DFT results

PET-OMat-S+D3(BJ) (machine-learned potential) run on MgMnSe2 in Cm, under biaxial strain of +1.5% in the (001) plane finished: energy difference ΔE with respect to the unstrained lattice = 1.981 meV/atom, average in-plane stress (tensile positive) = 0.818 GPa
Stillinger-Weber (force field) run on HgZn3S2Se2 in Amm2, under biaxial strain of -1% in the (010) plane finished: energy difference ΔE with respect to the unstrained lattice = 1.759 meV/atom, average in-plane stress (tensile positive) = -1.255 GPa
SevenNet-l3i5 (machine-learned potential) run on TiMo in Cmmm, uniaxial ε_[010] = +1%, ε⊥ = 0 finished: energy difference ΔE with respect to the unstrained lattice = 1.202 meV/atom, longitudinal stress in uniaxial tension (+) or compression (−) = 2.374 GPa
PET-OMAD-S (machine-learned potential) run on LuZn3PAs2 in P-6m2, -1% uniaxial strain along [0001] finished: energy difference ΔE with respect to the unstrained lattice = 1.203 meV/atom, longitudinal stress in uniaxial tension (+) or compression (−) = -1.611 GPa
PET-OMat-S (machine-learned potential) run on In5PAs2Sb2 in R3m, under biaxial strain of -1.5% in the (0001) plane finished: energy difference ΔE with respect to the unstrained lattice = 3.915 meV/atom, average in-plane stress (tensile positive) = -1.355 GPa
PBEsol run on AgAsS2 in R-3, +2% biaxial strain in the (0001) plane finished: energy difference ΔE with respect to the unstrained lattice = 2.865 meV/atom, average in-plane stress (tensile positive) = 1.182 GPa
PBE run on SiSn in Cm, -1% biaxial strain in the (001) plane finished: energy difference ΔE with respect to the unstrained lattice = 1.857 meV/atom, average in-plane stress (tensile positive) = -1.058 GPa
MACE-MPA-0 (machine-learned potential) run on Cd2Zn6S5Se3 in P3m1, +1.5% biaxial strain in (11-20), no Poisson relaxation finished: energy difference ΔE with respect to the unstrained lattice = 4.207 meV/atom, average in-plane stress (tensile positive) = 1.895 GPa
PET-OMAD-S+D3(BJ) (machine-learned potential) run on ScInN2 in R-3m, under biaxial strain of +1% in the (0001) plane finished: energy difference ΔE with respect to the unstrained lattice = 3.108 meV/atom, average in-plane stress (tensile positive) = 4.212 GPa
LDA run on HfZrO4 in P-4m2, -0.8% [110] uniaxial strain finished: energy difference ΔE with respect to the unstrained lattice = 1.105 meV/atom, longitudinal stress in uniaxial tension (+) or compression (−) = -3.816 GPa
LDA run on SnSi3C4 in P3m1, +0.75% biaxial strain in the (0001) plane finished: energy difference ΔE with respect to the unstrained lattice = 1.900 meV/atom, average in-plane stress (tensile positive) = 3.715 GPa
r2SCAN run on HfS2, isolated sheet, biaxial in-plane strain ε = +3% finished: energy difference ΔE with respect to the unstrained lattice = 19.42 meV/atom, avg. in-plane σ2D (tension > 0) = 2.787 N/m
PBE run on wurtzite MgTe, under biaxial strain of +2% in the (11-20) plane finished: energy difference ΔE with respect to the unstrained lattice = 4.526 meV/atom, average in-plane stress (tensile positive) = 1.073 GPa
LDA run on Ga2Al3PSb4 in R3m, -1% biaxial strain in the (0001) plane finished: energy difference ΔE with respect to the unstrained lattice = 2.192 meV/atom, average in-plane stress (tensile positive) = -1.348 GPa
PBEsol run on In2CrO6 in P-31m, -3% uniaxial strain along [0001] finished: energy difference ΔE with respect to the unstrained lattice = 6.361 meV/atom, longitudinal stress in uniaxial tension (+) or compression (−) = -5.804 GPa
CHGNet 0.3.0 (machine-learned potential) run on YFeCu in Imma, under biaxial strain of -1% in the (001) plane finished: energy difference ΔE with respect to the unstrained lattice = 0.804 meV/atom, average in-plane stress (tensile positive) = -0.780 GPa
LDA run on Mo2SSe3, isolated sheet, uniaxial strain εxx = +3.2%, x ∥ shortest lattice vector finished: energy difference ΔE with respect to the unstrained lattice = 10.64 meV/atom, uniaxial stress (tension positive) = 3.401 N/m
PBEsol run on InAlN2 in I-42d, under biaxial strain of +2.4% in the (001) plane finished: energy difference ΔE with respect to the unstrained lattice = 8.321 meV/atom, average in-plane stress (tensile positive) = 4.312 GPa
rigid-ion Morse (force field) run on BaSrTi2O6 in Cm, -0.5% [100] uniaxial strain (remark: doubtful) finished: energy difference ΔE with respect to the unstrained lattice = 0.227 meV/atom, longitudinal stress in uniaxial tension (+) or compression (−) = -1.207 GPa
PBEsol run on NbTiV2Si4 in Pmmm, under biaxial strain of -1% in the (010) plane (remark: doubtful) finished: energy difference ΔE with respect to the unstrained lattice = 2.860 meV/atom
CHGNet 0.3.0 (machine-learned potential) run on TaWS4, sheet, +4.5% uniaxial strain along a shortest lattice vector finished: energy difference ΔE with respect to the unstrained lattice = 11.09 meV/atom, uniaxial stress (tension positive) = 2.506 N/m
PET-OMat-S (machine-learned potential) run on RuCoNi2Si8 in P2/m, under biaxial strain of -1% in the (001) plane finished: energy difference ΔE with respect to the unstrained lattice = 1.323 meV/atom, average in-plane stress (tensile positive) = -1.510 GPa
vdW-DF-C09 run on GeSiO4 in Cmmm, +1% [100] uniaxial strain finished: energy difference ΔE with respect to the unstrained lattice = 1.266 meV/atom, longitudinal stress in uniaxial tension (+) or compression (−) = 4.525 GPa
SevenNet-l3i5 (machine-learned potential) run on Ba3TaTi2O9 in Cmmm, -0.5% [001] uniaxial strain finished: energy difference ΔE with respect to the unstrained lattice = 0.246 meV/atom, longitudinal stress in uniaxial tension (+) or compression (−) = -1.143 GPa
PBE run on alpha-quartz SiO2, under biaxial strain of +3% in the (0001) plane finished: energy difference ΔE with respect to the unstrained lattice = 4.760 meV/atom, average in-plane stress (tensile positive) = 2.225 GPa
PET-OMat-S (machine-learned potential) run on TaNb3As2P2 in Cm, +2.25% biaxial strain in the (010) plane finished: energy difference ΔE with respect to the unstrained lattice = 13.62 meV/atom, average in-plane stress (tensile positive) = 5.571 GPa
GFN1-xTB (tight binding) run on WMoSe4 in P-3m1, +3% biaxial strain in the (0001) plane, other dimensions held (remark: doubtful: it relaxed to a cell whose proportions differ from the given one's by over 8%) finished: energy difference ΔE with respect to the unstrained lattice = 18.57 meV/atom, average in-plane stress (tensile positive) = 4.849 GPa
PET-OMat-S (machine-learned potential) run on La2CoNi7Zn2 in P-6m2, under biaxial strain of +1% in the (0001) plane finished: energy difference ΔE with respect to the unstrained lattice = 1.987 meV/atom, average in-plane stress (tensile positive) = 2.100 GPa
PET-OMAD-S (machine-learned potential) run on Hf2ZrNbO8 in Pmm2, under biaxial strain of -2% in the (001) plane finished: energy difference ΔE with respect to the unstrained lattice = 16.10 meV/atom, average in-plane stress (tensile positive) = -12.01 GPa
PBEsol run on W3MoO12 in P4mm, under biaxial strain of +0.75% in the (001) plane (remark: doubtful) finished: energy difference ΔE with respect to the unstrained lattice = 2.044 meV/atom
LDA run on In3GaTe4 in P3m1, under biaxial strain of +2% in the (0001) plane finished: energy difference ΔE with respect to the unstrained lattice = 5.306 meV/atom, average in-plane stress (tensile positive) = 1.256 GPa
PET-OMAD-S (machine-learned potential) run on Pt2NiCu9 in P4/mmm, [001], [100] shear strain component = +2.4% finished: energy difference ΔE with respect to the unstrained lattice = 1.947 meV/atom, shearing stress (τ) = 2.176 GPa